* Ca2AlNbO6 (space group Fm-3m): BEEF-vdW bulk modulus K 170 GPa
* PdCu2Si (space group P4/mmm): PET-OMat-S (machine-learned potential) bulk modulus K 154 GPa
* NSnTi₂ (space group #194): PET-MAD-S 1.6 (machine-learned potential) bulk modulus K 129 GPa
* AgRh₇ (space group #225): PET-OMAD-S (machine-learned potential) bulk modulus K 268 GPa
* CePd2In (space group Fm-3m): SevenNet-0 (machine-learned potential) (remark: doubtful: the cell is unstable against strain in DFT) bulk modulus K 99 GPa
* GaRe₅ (space group #65): DFT (PBEsol) bulk modulus K 322 GPa
* Rh5Cu3 (space group Cmmm), on the lattice of Pt5Cu3: DFT (PBEsol) bulk modulus K 165 GPa
* LaLu₂O₄ (space group #63): DFT (PBEsol) bulk modulus K 158 GPa
* MnPd₂Sc (space group #123): MACE-MPA-0 (machine-learned potential) bulk modulus K 122 GPa
* BrH₂La (space group #166): rev-vdW-DF2 bulk modulus K 33 GPa
* chalcopyrite CuInTe₂: DFT (PBEsol) bulk modulus K 51 GPa [experiment: bulk modulus 45.4 GPa (chalcopyrite)]
* Ni₃Pt₄Rh (space group #139): SevenNet-l3i5 (machine-learned potential) bulk modulus K 234 GPa
* BeHg₂Se₅Zn₂ (space group #160): DFT (PBEsol) bulk modulus K 59 GPa
* BNi₄Pb (space group #123): r2SCAN meta-GGA bulk modulus K 155 GPa
* Mg₆SSeTe₄ (space group #156): MACE-MPA-0 (machine-learned potential) bulk modulus K 41 GPa
* Ca₂FeGe₃Ir₄ (space group #115): PET-OMat-S (machine-learned potential) bulk modulus K 136 GPa